Computed values

PBEsol on HSE06 geometries gives N on C's site with added H (charge 0; 2.1 Å into the 4H-SiC from the interface; nearest its centre are H at 1.0 Å, N at 1.0 Å and Si at 1.9 Å) in a stack of 4H-SiC(112̄0) with an overlayer of SiO₂ (remark: atoms' shifts narrowly missed their lab check; one small model of the interface) a defect-induced Si 2p core-level binding energy shift (initial-state approximation, single atom at 1.9 Å from the defect centre, lower-valued of 2 groups there) of 0.31 eV, a defect-induced Si 2p core-level binding energy shift (initial-state approximation, single atom at 1.9 Å from the defect centre, higher-valued of 2 groups there) of 0.37 eV, a change in initial-state C 1s binding energy caused by the defect at one atom 2.1 Å from its centre of -1.78 eV, a change in initial-state Si 2p binding energy caused by the defect at one atom 2.4 Å from its centre of 0.08 eV, a defect-induced C 1s core-level binding energy shift (initial-state approximation, mean of 2 atoms at 2.6 Å from the defect centre) of -0.04 eV and a change in initial-state Si 2p binding energy caused by the defect at one atom 2.7 Å from its centre of 0.32 eV.

PBEsol on HSE06 geometries predicts that interstitial O (charge 0; 2.4 Å into the amorphous Si3N4 from the interface; nearest its centre are O at 0.0 Å, Si at 1.6 Å and Si at 1.6 Å) in a stack of SiO₂/Si₃N₄ interface (remark: atoms' shifts narrowly missed their lab check; one small model of the interface; atoms move off their sites) has a defect-induced Si 2p core-level binding energy shift (initial-state approximation, single atom at 1.6 Å from the defect centre, lower-valued of 2 groups there) of -0.73 eV, a defect-induced Si 2p core-level binding energy shift (initial-state approximation, single atom at 1.6 Å from the defect centre, higher-valued of 2 groups there) of 0.13 eV, a defect-induced N 1s BE shift without final-state effects (mean of 2 atoms 2.6 Å from the defect center, lower signed value of the 2 site types there) of -0.26 eV, a defect-induced N 1s core-level binding energy shift (initial-state approximation, single atom at 2.6 Å from the defect centre, higher-valued of 2 groups there) of 0.63 eV, a change in initial-state N 1s binding energy caused by the defect at one atom 2.7 Å from its centre of 0.06 eV and a change in initial-state N 1s binding energy caused by the defect at one atom 2.8 Å from its centre of -0.17 eV.